{"formula": "CoAuS2", "sg": "R-3m", "case": "(01-12) slab, S termination above CoAu", "xc": "DFT-r2SCAN", "surface energy [J/m²]": 0.62}
{"formula": "Zn2GeSiN4", "sg": "P2_1", "case": "(1 0 0) slab, ZnGeN termination above N", "xc": "DFT-r2SCAN", "surface energy [J/m²]": 3.04}